First-principles data

CuZnCr4S8 (space group I-4m2) was studied in r2SCAN, where its density of electronic states g(E) within roughly 0.4 eV on either side of the Fermi level equals 0.311 states/eV per atom, its spin polarization near the Fermi level equals 75.56 % and its largest single-site spin moment (m_max) equals 2.851 μB.